Relaxed structures from a DFT study of these cases:
- a 2-atom Nb cluster on bare WC(0001), ending in W
- a single Nb adatom on bare WC(0001), ending in W
- a 3-atom Nb cluster on bare WC(0001), ending in W
- a 4-atom Nb cluster on bare WC(0001), ending in W

They can include metastable forms and reference structures, such as a clean host or a free molecule. Learned potentials proposed many of the starting structures, and made any amorphous part.

A slab (C36Nb4W48, net moment 1 μB), relaxed in r2SCAN+rVV10 with the first 36 atoms held:
88
Lattice="10.0706 0 0 -5.0353 8.7213 0 0 0 27" pbc="T T F"
W 0 0 2
W 5.035 0 2
W 2.518 1.454 2
W 7.553 1.454 2
W 0 2.907 2
W 5.035 2.907 2
W -2.518 4.361 2
W 2.518 4.361 2
W 0 5.814 2
W 5.035 5.814 2
W -2.518 7.268 2
W 2.518 7.268 2
C 1.678 0 3.416
C 6.714 0 3.416
C -0.839 1.454 3.416
C 4.196 1.454 3.416
C 1.678 2.907 3.416
C 6.714 2.907 3.416
C -0.839 4.361 3.416
C 4.196 4.361 3.416
C -3.357 5.814 3.416
C 1.678 5.814 3.416
C -0.839 7.268 3.416
C 4.196 7.268 3.416
W 0 0 4.833
W 5.035 0 4.833
W 2.518 1.454 4.833
W 7.553 1.454 4.833
W 0 2.907 4.833
W 5.035 2.907 4.833
W -2.518 4.361 4.833
W 2.518 4.361 4.833
W 0 5.814 4.833
W 5.035 5.814 4.833
W -2.518 7.268 4.833
W 2.518 7.268 4.833
C -0.838 4.359 6.248
C -3.356 5.819 6.246
C 1.679 5.81 6.246
C 4.198 7.27 6.248
C 1.68 0.005 6.253
C 6.711 0.002 6.252
C -0.837 1.454 6.254
C 4.196 1.454 6.257
C 1.68 2.902 6.253
C 6.711 2.906 6.252
C 4.198 4.361 6.251
C -0.838 7.268 6.251
W 0.007 0.005 7.673
W 2.526 1.454 7.684
W 7.553 1.454 7.675
W 0.007 2.903 7.673
W 5.037 2.909 7.676
W 2.517 4.354 7.664
W 7.549 4.364 7.656
W -0.005 5.805 7.661
W 5.03 5.824 7.661
W -2.519 7.275 7.664
W 2.514 7.265 7.656
W 0.001 8.719 7.676
C 1.681 0.014 9.111
C -0.819 1.454 9.113
C 4.212 1.454 9.14
C 1.681 2.893 9.111
C 6.715 2.914 9.089
C -0.84 4.366 9.074
C 4.189 4.379 9.084
C -3.377 5.848 9.07
C 1.658 5.78 9.071
C -0.846 7.249 9.085
C 4.195 7.263 9.073
C 1.679 8.714 9.089
W 2.538 4.34 10.448
W -2.511 4.429 10.429
W 2.524 7.199 10.429
W -2.497 7.288 10.448
W 2.525 1.454 10.496
W 7.573 1.453 10.514
W -0.023 2.931 10.521
W 5.054 2.941 10.521
W 0.014 5.816 10.453
W 5.05 5.813 10.452
W 0.019 8.687 10.521
W 5.013 8.697 10.52
Nb 7.509 3 12.63
Nb 2.455 8.623 12.631
Nb -0.304 1.451 12.659
Nb 5.28 1.454 12.664

A slab (C36Nb4W48), relaxed in r2SCAN+rVV10 with the first 36 atoms held:
88
Lattice="10.0706 0 0 -5.0353 8.7213 0 0 0 27" pbc="T T F"
W 0 0 2
W 5.035 0 2
W 2.518 1.454 2
W 7.553 1.454 2
W 0 2.907 2
W 5.035 2.907 2
W -2.518 4.361 2
W 2.518 4.361 2
W 0 5.814 2
W 5.035 5.814 2
W -2.518 7.268 2
W 2.518 7.268 2
C 1.678 0 3.416
C 6.714 0 3.416
C -0.839 1.454 3.416
C 4.196 1.454 3.416
C 1.678 2.907 3.416
C 6.714 2.907 3.416
C -0.839 4.361 3.416
C 4.196 4.361 3.416
C -3.357 5.814 3.416
C 1.678 5.814 3.416
C -0.839 7.268 3.416
C 4.196 7.268 3.416
W 0 0 4.833
W 5.035 0 4.833
W 2.518 1.454 4.833
W 7.553 1.454 4.833
W 0 2.907 4.833
W 5.035 2.907 4.833
W -2.518 4.361 4.833
W 2.518 4.361 4.833
W 0 5.814 4.833
W 5.035 5.814 4.833
W -2.518 7.268 4.833
W 2.518 7.268 4.833
C 1.678 0.001 6.255
C 6.714 0.001 6.254
C -0.838 1.453 6.255
C 4.195 1.455 6.254
C 1.678 2.907 6.255
C 6.713 2.908 6.255
C -0.84 4.359 6.254
C 4.197 4.361 6.255
C -3.357 5.813 6.255
C 1.679 5.813 6.254
C -0.841 7.268 6.254
C 4.198 7.268 6.254
W 0.003 0 7.67
W 5.034 0.002 7.662
W 2.516 1.456 7.67
W 7.552 1.453 7.668
W -0.001 2.905 7.67
W 5.034 2.91 7.67
W 2.517 4.362 7.668
W 7.551 4.359 7.67
W -0.001 5.812 7.662
W 5.038 5.814 7.67
W -2.517 7.268 7.668
W 2.52 7.268 7.662
C 1.674 0.015 9.104
C 6.714 0 9.095
C -0.825 1.45 9.104
C 4.191 1.462 9.103
C 1.668 2.896 9.104
C 6.704 2.918 9.104
C -0.844 4.353 9.103
C 4.211 4.364 9.104
C 1.679 5.814 9.095
C 6.709 5.8 9.104
C -0.84 7.268 9.095
C 4.205 7.268 9.103
W 2.519 1.454 10.469
W 7.563 1.471 10.458
W -0.001 2.909 10.469
W 5.034 2.906 10.469
W 2.528 4.343 10.458
W -2.516 4.36 10.469
W 0.003 5.82 10.499
W 5.035 5.816 10.469
W -2.538 7.268 10.458
W 2.512 7.268 10.499
W 0.003 8.716 10.499
W 5.035 8.72 10.469
Nb 6.753 0.069 12.667
Nb 1.718 5.744 12.667
Nb -0.92 7.267 12.667
Nb 0.838 7.268 14.293

A slab (C36Nb4W48), relaxed in RPBE with the first 36 atoms held:
88
Lattice="10.0706 0 0 -5.0353 8.7213 0 0 0 27" pbc="T T F"
W 0 0 2
W 5.035 0 2
W 2.518 1.454 2
W 7.553 1.454 2
W 0 2.907 2
W 5.035 2.907 2
W -2.518 4.361 2
W 2.518 4.361 2
W 0 5.814 2
W 5.035 5.814 2
W -2.518 7.268 2
W 2.518 7.268 2
C 1.678 0 3.416
C 6.714 0 3.416
C -0.839 1.454 3.416
C 4.196 1.454 3.416
C 1.678 2.907 3.416
C 6.714 2.907 3.416
C -0.839 4.361 3.416
C 4.196 4.361 3.416
C -3.357 5.814 3.416
C 1.678 5.814 3.416
C -0.839 7.268 3.416
C 4.196 7.268 3.416
W 0 0 4.833
W 5.035 0 4.833
W 2.518 1.454 4.833
W 7.553 1.454 4.833
W 0 2.907 4.833
W 5.035 2.907 4.833
W -2.518 4.361 4.833
W 2.518 4.361 4.833
W 0 5.814 4.833
W 5.035 5.814 4.833
W -2.518 7.268 4.833
W 2.518 7.268 4.833
C 1.678 0.002 6.271
C 6.716 0 6.271
C -0.839 1.452 6.271
C 4.196 1.456 6.269
C 1.681 2.909 6.265
C 6.713 2.908 6.272
C -0.841 4.361 6.266
C 4.199 4.363 6.271
C 1.679 5.815 6.268
C 6.71 5.812 6.271
C -0.843 7.267 6.265
C 4.195 7.267 6.275
W 0 0.002 7.708
W 2.525 1.454 7.7
W 7.553 1.455 7.71
W 0.003 2.906 7.694
W 5.035 2.912 7.709
W 2.522 4.362 7.698
W 7.546 4.364 7.705
W -0.004 5.808 7.693
W 5.031 5.819 7.716
W -2.523 7.264 7.697
W 2.517 7.268 7.71
W 0 8.718 7.697
C 1.698 0.003 9.14
C 4.195 1.449 9.14
C -0.831 1.459 9.145
C 1.705 2.908 9.135
C -0.834 4.363 9.123
C 1.67 5.803 9.132
C -0.856 7.242 9.124
C 6.71 0.004 9.155
C 6.699 2.918 9.168
C 4.204 4.365 9.159
C 6.7 5.808 9.161
C 4.19 7.275 9.187
W 2.514 1.465 10.524
W 0.047 2.942 10.52
W 2.524 4.382 10.515
W -0.003 5.825 10.51
W -2.53 7.274 10.51
W -0.041 8.696 10.51
W 0.028 0.028 10.581
W 7.551 1.472 10.576
W 5.017 2.886 10.6
W -2.484 4.364 10.566
W 5.034 5.817 10.561
W 2.488 7.251 10.578
Nb 6.171 0.897 12.759
Nb -0.94 1.913 12.798
Nb 6.542 3.359 12.765
Nb 3.682 8.201 12.77

A slab (C36Nb4W48), relaxed in PBEsol with the first 36 atoms held:
88
Lattice="10.0706 0 0 -5.0353 8.7213 0 0 0 27" pbc="T T F"
W 0 0 2
W 5.035 0 2
W 2.518 1.454 2
W 7.553 1.454 2
W 0 2.907 2
W 5.035 2.907 2
W -2.518 4.361 2
W 2.518 4.361 2
W 0 5.814 2
W 5.035 5.814 2
W -2.518 7.268 2
W 2.518 7.268 2
C 1.678 0 3.416
C 6.714 0 3.416
C -0.839 1.454 3.416
C 4.196 1.454 3.416
C 1.678 2.907 3.416
C 6.714 2.907 3.416
C -0.839 4.361 3.416
C 4.196 4.361 3.416
C -3.357 5.814 3.416
C 1.678 5.814 3.416
C -0.839 7.268 3.416
C 4.196 7.268 3.416
W 0 0 4.833
W 5.035 0 4.833
W 2.518 1.454 4.833
W 7.553 1.454 4.833
W 0 2.907 4.833
W 5.035 2.907 4.833
W -2.518 4.361 4.833
W 2.518 4.361 4.833
W 0 5.814 4.833
W 5.035 5.814 4.833
W -2.518 7.268 4.833
W 2.518 7.268 4.833
C 1.678 0.002 6.246
C -0.838 1.452 6.246
C 4.196 1.456 6.244
C 1.682 2.909 6.241
C 6.713 2.909 6.248
C -0.841 4.36 6.242
C 4.199 4.364 6.247
C 1.679 5.815 6.244
C 6.709 5.812 6.247
C -0.843 7.267 6.241
C 1.68 8.72 6.246
C 4.195 7.266 6.251
W 0.005 2.906 7.65
W 0.001 0.002 7.663
W 2.526 1.453 7.657
W 7.553 1.455 7.663
W 5.034 2.913 7.665
W 2.522 4.362 7.657
W 7.545 4.365 7.662
W -0.004 5.807 7.651
W 5.03 5.819 7.675
W -2.523 7.264 7.656
W 2.516 7.267 7.666
W 0 8.717 7.653
C 1.701 0.004 9.076
C 6.709 0.002 9.084
C 4.194 1.449 9.074
C -0.828 1.46 9.072
C 1.707 2.908 9.07
C 6.697 2.922 9.096
C -0.834 4.363 9.059
C 4.205 4.367 9.096
C 1.667 5.801 9.068
C 6.698 5.808 9.099
C -0.857 7.239 9.06
C 4.189 7.275 9.121
W 2.514 1.466 10.439
W 0.047 2.941 10.432
W 2.525 4.385 10.431
W -0.004 5.825 10.426
W -2.531 7.275 10.426
W -0.04 8.696 10.424
W 0.025 0.034 10.489
W 7.55 1.475 10.478
W 5.018 2.884 10.508
W -2.484 4.359 10.48
W 5.032 5.82 10.479
W 2.486 7.254 10.491
Nb 6.182 0.899 12.607
Nb -0.96 1.907 12.643
Nb 6.553 3.329 12.619
Nb 3.666 8.226 12.623

A slab (C36Nb4W48), relaxed in RPBE with the first 36 atoms held:
88
Lattice="10.0706 0 0 -5.0353 8.7213 0 0 0 27" pbc="T T F"
W 0 0 2
W 5.035 0 2
W 2.518 1.454 2
W 7.553 1.454 2
W 0 2.907 2
W 5.035 2.907 2
W -2.518 4.361 2
W 2.518 4.361 2
W 0 5.814 2
W 5.035 5.814 2
W -2.518 7.268 2
W 2.518 7.268 2
C 1.678 0 3.416
C 6.714 0 3.416
C -0.839 1.454 3.416
C 4.196 1.454 3.416
C 1.678 2.907 3.416
C 6.714 2.907 3.416
C -0.839 4.361 3.416
C 4.196 4.361 3.416
C -3.357 5.814 3.416
C 1.678 5.814 3.416
C -0.839 7.268 3.416
C 4.196 7.268 3.416
W 0 0 4.833
W 5.035 0 4.833
W 2.518 1.454 4.833
W 7.553 1.454 4.833
W 0 2.907 4.833
W 5.035 2.907 4.833
W -2.518 4.361 4.833
W 2.518 4.361 4.833
W 0 5.814 4.833
W 5.035 5.814 4.833
W -2.518 7.268 4.833
W 2.518 7.268 4.833
C 1.678 0.001 6.273
C 6.714 0.001 6.273
C -0.838 1.453 6.273
C 4.196 1.454 6.272
C 1.678 2.907 6.273
C 6.713 2.908 6.273
C -0.84 4.36 6.272
C 4.197 4.361 6.273
C -3.357 5.814 6.273
C 1.679 5.814 6.273
C -0.84 7.268 6.273
C 4.197 7.268 6.272
W 0.002 0 7.705
W 5.035 0.001 7.699
W 2.516 1.455 7.705
W 7.552 1.453 7.703
W -0.001 2.906 7.705
W 5.035 2.909 7.705
W 2.517 4.362 7.703
W 7.552 4.359 7.705
W -0.001 5.813 7.699
W 5.037 5.814 7.705
W -2.517 7.268 7.703
W 2.519 7.268 7.699
C 1.673 0.013 9.155
C 6.713 0 9.151
C -0.826 1.452 9.155
C 4.194 1.458 9.156
C 1.67 2.896 9.155
C 6.705 2.918 9.155
C -0.842 4.356 9.156
C 4.21 4.363 9.155
C 1.678 5.815 9.151
C 6.709 5.801 9.155
C -0.839 7.268 9.151
C 4.201 7.268 9.156
W 2.519 1.453 10.534
W 7.564 1.473 10.525
W 0 2.909 10.534
W 5.035 2.905 10.534
W 2.529 4.342 10.525
W -2.516 4.361 10.534
W 5.034 5.816 10.534
W -2.54 7.268 10.525
W 5.034 8.72 10.534
W 0.002 5.818 10.575
W 2.513 7.268 10.575
W 0.002 8.718 10.576
Nb 6.758 0.076 12.777
Nb 1.723 5.738 12.777
Nb -0.928 7.268 12.777
Nb 0.839 7.268 14.441

A slab (C36Nb4W48), relaxed in PBEsol with the first 36 atoms held:
88
Lattice="10.0706 0 0 -5.0353 8.7213 0 0 0 27" pbc="T T F"
W 0 0 2
W 5.035 0 2
W 2.518 1.454 2
W 7.553 1.454 2
W 0 2.907 2
W 5.035 2.907 2
W -2.518 4.361 2
W 2.518 4.361 2
W 0 5.814 2
W 5.035 5.814 2
W -2.518 7.268 2
W 2.518 7.268 2
C 1.678 0 3.416
C 6.714 0 3.416
C -0.839 1.454 3.416
C 4.196 1.454 3.416
C 1.678 2.907 3.416
C 6.714 2.907 3.416
C -0.839 4.361 3.416
C 4.196 4.361 3.416
C -3.357 5.814 3.416
C 1.678 5.814 3.416
C -0.839 7.268 3.416
C 4.196 7.268 3.416
W 0 0 4.833
W 5.035 0 4.833
W 2.518 1.454 4.833
W 7.553 1.454 4.833
W 0 2.907 4.833
W 5.035 2.907 4.833
W -2.518 4.361 4.833
W 2.518 4.361 4.833
W 0 5.814 4.833
W 5.035 5.814 4.833
W -2.518 7.268 4.833
W 2.518 7.268 4.833
C 1.678 0.001 6.249
C 6.714 0.001 6.248
C -0.838 1.453 6.249
C 4.195 1.455 6.248
C 1.678 2.907 6.249
C 6.713 2.908 6.249
C -0.84 4.359 6.248
C 4.197 4.361 6.249
C -3.357 5.813 6.249
C 1.679 5.813 6.248
C -0.841 7.268 6.248
C 4.197 7.268 6.248
W 0.003 0 7.662
W 5.034 0.002 7.654
W 2.516 1.456 7.662
W 7.553 1.453 7.66
W -0.001 2.905 7.662
W 5.034 2.91 7.662
W 2.517 4.361 7.66
W 7.551 4.359 7.662
W -0.001 5.812 7.653
W 5.038 5.814 7.662
W -2.517 7.268 7.66
W 2.52 7.268 7.653
C 1.674 0.014 9.091
C 6.714 0 9.081
C -0.825 1.45 9.091
C 4.192 1.461 9.09
C 1.669 2.897 9.091
C 6.704 2.918 9.091
C -0.843 4.354 9.09
C 4.21 4.364 9.091
C 1.678 5.814 9.081
C 6.709 5.801 9.091
C -0.839 7.268 9.081
C 4.204 7.268 9.09
W 2.52 1.454 10.449
W 7.563 1.471 10.441
W -0.001 2.91 10.449
W 5.034 2.905 10.449
W 2.527 4.344 10.441
W -2.515 4.361 10.449
W 5.034 5.816 10.449
W -2.537 7.268 10.441
W 5.034 8.719 10.449
W 0.003 5.819 10.481
W 2.512 7.268 10.481
W 0.003 8.716 10.481
Nb 6.749 0.059 12.634
Nb 1.714 5.754 12.633
Nb -0.907 7.267 12.635
Nb 0.84 7.267 14.257
